Computed values

monoclinic Hf3ZrPd4Ge4 in Pm, #6 | r²SCAN+D3(BJ)+SOC | energy of mixing from ZrPdGe and HfPdGe in the Pnma structure: 0.009 meV/atom